Calculated properties

We ran r2SCAN on YAlGeO5 in Pbam and found that its number of electrons in occupied 4d states per Y atom is 1.1, its centroid of the occupied Y 4d PDOS (E_VBM = 0) is -2.60 eV, its number of electrons in occupied 3p states per Al atom is 0.6, its centroid of the occupied Al 3p PDOS (E_VBM = 0) is -3.52 eV, its number of electrons in occupied 4s states per Ge atom is 0.6 and its centroid of the occupied Ge 4s PDOS (E_VBM = 0) is -7.47 eV.
We ran r2SCAN on W2Mn21C6 in Fm-3m and found that its number of electrons in occupied 5d states per W atom is 5.1, its tungsten 5d band centre (filled states only, Fermi level at zero) is -2.85 eV, its number of electrons in occupied 3d states per Mn atom is 5.7, its manganese 3d band centre (filled states only, Fermi level at zero) is -2.70 eV, its number of electrons in occupied 2p states per C atom is 3.5 and its carbon 2p band centre (filled states only, Fermi level at zero) is -5.28 eV.
When CaCuGe3 in P2/m is calculated with r2SCAN, the number of electrons in occupied 3d states per Cu atom is 9.7, the copper 3d band centre (filled states only, Fermi level at zero) is -3.88 eV, the number of electrons in occupied 4s states per Ge atom is 1.5, the germanium 4s band centre (filled states only, Fermi level at zero) is -8.78 eV, the number of electrons in occupied 4p states per Ge atom is 3.1 and the germanium 4p band centre (filled states only, Fermi level at zero) is -3.34 eV.
We ran r2SCAN+U on La2CoO5 in Pnma and found that its number of electrons in occupied 5d states per La atom is 1.1, its lanthanum 5d band centre (filled states only, Fermi level at zero) is -2.32 eV, its number of electrons in occupied 4f states per La atom is 0.2, its lanthanum 4f band centre (filled states only, Fermi level at zero) is -1.30 eV, its number of electrons in occupied 3d states per Co atom is 6.8 and its cobalt 3d band centre (filled states only, Fermi level at zero) is -4.48 eV.
We ran r2SCAN on Ti5ZnBi3 in P63/mcm and found that its number of electrons in occupied 6p states per Bi atom is 3.7 and its bismuth 6p band centre (filled states only, Fermi level at zero) is -3.88 eV.
When RbPd2Te3 in R-3m is calculated with r2SCAN+rVV10, the number of electrons in occupied 4p states per Rb atom is 6.0, the centroid of the occupied Rb 4p PDOS (E_VBM = 0) is -11.56 eV, the number of electrons in occupied 4d states per Pd atom is 9.3, the centroid of the occupied Pd 4d PDOS (E_VBM = 0) is -2.99 eV, the number of electrons in occupied 5s states per Te atom is 1.8 and the centroid of the occupied Te 5s PDOS (E_VBM = 0) is -11.19 eV.
When SrCa5Bi6 in P2/m is calculated with r2SCAN+rVV10, the number of electrons in occupied 6s states per Bi atom is 1.9, the bismuth 6s band centre (filled states only, Fermi level at zero) is -10.71 eV, the number of electrons in occupied 6p states per Bi atom is 4.3 and the bismuth 6p band centre (filled states only, Fermi level at zero) is -2.24 eV.
We ran r2SCAN on ScMg4 in I4/m and found that its number of electrons in occupied 3d states per Sc atom is 2.2 and its scandium 3d band centre (filled states only, Fermi level at zero) is -1.05 eV.
When Ra2Y(BO3)2Cl in P2_1/m is calculated with r2SCAN, the number of electrons in occupied 3p states per Cl atom is 5.8 and the centroid of the occupied Cl 3p PDOS (E_VBM = 0) is -2.23 eV.
When MgSeO3·6H2O in R3 is calculated with r2SCAN+rVV10, the number of electrons in occupied 1s states per H atom is 0.4, the centroid of the occupied H 1s PDOS (E_VBM = 0) is -6.77 eV, the number of electrons in occupied 4p states per Se atom is 2.1, the centroid of the occupied Se 4p PDOS (E_VBM = 0) is -4.15 eV, the number of electrons in occupied 2p states per O atom is 5.0 and the centroid of the occupied O 2p PDOS (E_VBM = 0) is -3.27 eV.
We ran r2SCAN on CsK5Ru2O9 in Pnma and found that its number of electrons in occupied 5p states per Cs atom is 5.9, its centroid of the occupied Cs 5p PDOS (E_VBM = 0) is -8.92 eV, its number of electrons in occupied 3p states per K atom is 5.9, its centroid of the occupied K 3p PDOS (E_VBM = 0) is -13.25 eV, its number of electrons in occupied 4d states per Ru atom is 5.4 and its centroid of the occupied Ru 4d PDOS (E_VBM = 0) is -5.66 eV.
We ran r2SCAN on Mg3VRh4 in P4/mmm and found that its number of electrons in occupied 3d states per V atom is 3.7, its vanadium 3d band centre (filled states only, Fermi level at zero) is -2.68 eV, its number of electrons in occupied 4d states per Rh atom is 8.7 and its rhodium 4d band centre (filled states only, Fermi level at zero) is -2.43 eV.